| Crystal | Space group | Case | Functional | Remark | Result |
|---|---|---|---|---|---|
| RuOF4* → RuOF3* + F* on Ru(0001) precovered with 5.9 CH3/nm² | - | 1.02 nm² surface supercell | r2SCAN+rVV10//rev-vdW-DF2 | the same calculation in rev-vdW-DF2 missed its lab check on clean surfaces' barriers; the saddle has no imaginary mode on a rigid slab; any barrier to entering the layer is left out | energy of the transition state relative to the gas-phase reactant -4.57 eV |
| H interstitial in an amorphous In-Si mixed oxide (In:Si = 14:1 by moles of metal) | - | EF at the CBM, referenced to ½H2 | HISS | a learned potential made the glass; not checked against measurements; some of its traps are shallow in r2SCAN, and may ionise in a larger cell | standard deviation over sites of the formation energy (charge -1) 0.54 eV |
| wurtzite Al0.86Sc0.14N(0001) thin film sandwiched between MoSi2(110) electrodes under short-circuit conditions | - | 8 cation planes thick, ordered alloy with zigzag chains of the rarer cation, tetragonal MoSi2 strained to fit the film, abrupt single-domain model | LDA on r2SCAN+rVV10 geometries | the same calculation in HSE06 missed its lab check; the electrode is strained by up to 7.5%; an electrode reconstructed | electron barrier (interface that the polarization points away from) 1.45 eV; electron barrier (interface that the polarization points toward) 1.67 eV; hole barrier (interface that the polarization points away from) 1.98 eV; hole barrier (interface that the polarization points toward) 1.75 eV |
| the reaction MoO2Br2* → MoO2Br* + Br* on Mo(110) precovered with 10.7 NH per nm² | - | 1.12 nm² cell | harmonic transition-state theory on rev-vdW-DF2 | this method missed its lab check on clean surfaces' barriers; the layer rearranges into a higher form than its reference, and a lower one may exist; may be too fast, as any rise to the separated fragments isn't counted | log10 of the forward rate constant in s⁻¹ (200 °C) 4.5; log10 of the forward rate constant in s⁻¹ (300 °C) 5.9; log10 of the forward rate constant in s⁻¹ (400 °C) 6.9 |
| C | Fd-3m, no. 227 | substitutional vanadium dopant, overall spin moment 0 μB when the defect charge is +1, 1 μB when it is 0 | DD-r2SCAN | such values missed their lab check | relaxation energy (charge +1, from the geometry of charge 0) 0.31 eV; Huang Rhys factor (charge +1, from the geometry of charge 0) 6.8; effective phonon energy (charge +1, along the +1/0 configuration coordinate) 45 meV; relaxation energy (charge 0, from the geometry of charge +1) 0.80 eV; Huang Rhys factor (charge 0, from the geometry of charge +1) 24; effective phonon energy (charge 0, along the +1/0 configuration coordinate) 34 meV |
| reaction RuCp2* → Ru(cyclo[CCHCHCHCH])(Cp)* + H* on Al-terminated RuAl(100) precovered with 6.2 CH3 per nm² | - | 1.61 nm² surface supercell | RPBE//rev-vdW-DF2 | the reactant is unbound in this method, so this means little | activation barrier from the adsorbed reactant 1.75 eV |
| clean amorphous InGaZnO4 surface | - | C atom (bonded to 3 H and N; one of 10 alike) of intact adsorbed Ta(NMe2)5, θ = 0.86 nm⁻² | PBEsol ΔSCF on r2SCAN+rVV10 geometries | not checked against measurements; one small patch, and a learned potential made the glass; partly dissociated, with a bond stretched by over 18%; at best metastable, as a reacted form is lower; a bond of the surface opens | core-level C 1s binding-energy shift (relative to C bonded to 3 H and N in gaseous Ta(NMe2)5) 0.48 eV |
| bixbyite In2O3 | Ia-3 | N on O's site, net spin 0 μB at charge +5 and 1 μB at charge +4 | HISS | it has rearranged away from the named sites; an unsure charge correction; the same atoms are lower as another defect; such values missed their lab check | emission width at 0 K (electron capture at charge +5) 0.56 eV |
| Nb2N | P-31m, no. 162 | Sb-for-N substitution, lowest of the nonequivalent sites, elemental-reference or zero-vacancy-energy bounds for the rich limits, equilibrium with other compounds disregarded | PBEsol on r2SCAN geometries | not checked against measurements | solution energy (Nb-rich, Sb from bulk Sb) 5.79 eV; solution energy (N-rich, Sb from bulk Sb) 9.01 eV |
| a-InGaZnO (In:Ga:Zn = 1:1:4) | - | O atom (neighbours Zn at 1.94 Å (which has 5 O), Zn at 2.02 Å (4 O), In at 2.08 Å (5 O), Zn at 2.19 Å (4 O); 2.21 Å from the defect) at an O vacancy with one H 4.2 Å away (charge -1; as H on metal; the missing O was bonded to 1 In and 3 Zn; the metals nearest to the vacant site are Ga at 1.5 Å, In at 1.8 Å, Zn at 2.5 Å, Zn at 2.6 Å and Zn at 3.3 Å) | r2SCAN meta-GGA | such values missed their lab check; a learned potential made the glass; metals trap two of the electrons, and in HSE06 such forms are almost never as stable as charge +1 | quadrupole coupling C_Q of ¹⁷O 3.63 MHz; field-gradient asymmetry η 0.34 |
| antiferrodistortive TiSrO3 | - | Mo-for-Ti substitution, charge 0, spin 1, about C4h symmetry, nucleus: O with 1 Ti at 1.88 Å, 1 Mo at 2.02 Å and 4 Sr at 2.78 to 2.80 Å, 2.02 Å from the atom with the most spin, mean of 2 alike | r2SCAN on HSE06 geometries | some of the distortion may be the host's own; in a test radical the isotropic part was over 25% off the all-electron value | isotropic ¹⁷O hyperfine coupling a 0.56 MHz; axial ¹⁷O hyperfine coupling b (A∥ = a + 2b) 0.65 MHz |
| wurtzite GaN | P6_3mc, no. 186 | complex of a Cd-for-Ga substitution and a Cd-for-Ga substitution, charge -1, spin 1/2, about Cs symmetry, nucleus: Ga with 4 N at 1.92 to 1.96 Å, 4.59 Å from the atom with the most spin, mean of 2 alike | HSE06 hybrid DFT | the isotropic part lacks core polarization | principal ⁶⁹Ga hyperfine value (smallest in size) -16.6 MHz; principal ⁶⁹Ga hyperfine value (middle in size) -18.9 MHz; principal ⁶⁹Ga hyperfine value (largest in size) -19.4 MHz |